First-principles data

We ran r²SCAN+rVV10 on the short-circuited CoSi₂/o-Hf₀.₅Zr₀.₅O₂/CoSi₂ heterostructure (polar Pca2_1 phase, Si-terminated electrodes, all layers (001)-oriented) (8 cation planes thick, ordered alloy, fluorite-type CoSi2 strained to fit the film, abrupt single-domain model, polarization counted from cubic fluorite, with 1 O added for each outermost cation at its top interface, polarized away from the top interface, planes counted from the interface that the polarization points away from) (remark: not checked against measurements; the electrode is strained by up to 5.1%) and found that its electronic density of states D(E_F) in cation layer 7 is 0.0033 per eV per cation and its electronic density of states D(E_F) in cation layer 8 is 0.095 per eV per cation. When a short-circuited Ni(111)/wurtzite ZnO(0001)/Ni(111) capacitor (8 cation layers, mismatch taken up by straining the fcc Ni, abrupt interfaces, no domain walls, layers counted from the electrode the polarization points away from) is calculated with r²SCAN+rVV10 (remark: not checked against measurements), the electronic density of states D(E_F) in cation layer 7 is 0.0070 per eV per cation and the electronic density of states D(E_F) in cation layer 8 is 0.034 per eV per cation.